DFT results

[Boltzmann equation in r2SCAN] hafnium oxide (Pmn2₁), temperature: 300, grain: 20: κ_l,avg (300 K, phonon BTE, r2SCAN) = 13.14 W m⁻¹ K⁻¹, 300 K lattice thermal conductivity (LTC) in the lowest-κ direction from r2SCAN Boltzmann transport calculations = 10.29 W m⁻¹ K⁻¹, ratio of largest to smallest principal lattice thermal conductivity at 300 K from the phonon Boltzmann equation at the r²SCAN level = 1.43, mean relative phonon linewidth at 300 K (BTE, r2SCAN) = 2.00 %, coherence fraction κ_C/(κ_P + κ_C) at 300 K from r2SCAN BTE calculations = 2.00 %, mean phonon thermal conductivity κ_ph at 300 K and 20 nm grain size calculated with the r2SCAN functional = 5.1 W m⁻¹ K⁻¹ [measured: HfO2 (phase not stated): thermal conductivity 1.7 W/(m K)]
[Boltzmann equation in r2SCAN+rVV10] wurtzite beryllium sulfide (P6₃mc), temperature: 300, grain: 20: κ_l,avg (300 K, phonon BTE, r2SCAN) = 127.88 W m⁻¹ K⁻¹, 300 K lattice thermal conductivity (LTC) in the lowest-κ direction from r2SCAN Boltzmann transport calculations = 123.50 W m⁻¹ K⁻¹, ratio of largest to smallest principal lattice thermal conductivity at 300 K from the phonon Boltzmann equation at the r²SCAN level = 1.05, mean relative phonon linewidth at 300 K (BTE, r2SCAN) = 0.30 %, coherence fraction κ_C/(κ_P + κ_C) at 300 K from r2SCAN BTE calculations = 0.00 %, average κ_lat (r2SCAN+vdW, 300 K, grain size 20 nm) = 19.0 W m⁻¹ K⁻¹